Calculated properties

compound & symmetry & case & expt. & functional & computed E_gap [eV] \\
\hline
ordered In0.5Al0.5N & Pmn21 & - & In0.5Al0.5N (alloy, wurtzite, P63mc): optical gap = 2.56 eV (film, sputtered on sapphire, degenerate n-type 10^20-10^21 cm-3, Burstein-Moss shifted) & DD-r²SCANH & 2.5 \\
ordered BeZnS0.5Te1.5 & P-4m2 & - & - & MS0 & 1.8 \\
ordered Hg0.5Zn0.5S & Pna21 & (001) biaxial strain, ε∥ = +2%, ε⊥ = 0 & - & HSE06 & 1.6 \\
rhombohedral perovskite potassium metaniobate & - & [11-20], [1-100] shear strain component = +3% & - & HSE06 & 3.7 \\
ordered Cd0.5Zn0.5Te & I-42d & - & - & TASK & 2.2 \\
ordered In0.2Ga0.4Al0.4As & Imm2 & - & - & MN12-SX & 1.4 \\
KSrP & F-43m & - & - & HSE06 & 2.0 \\
MgLaAgAu & R3m & - & - & N12-SX & 0.0 \\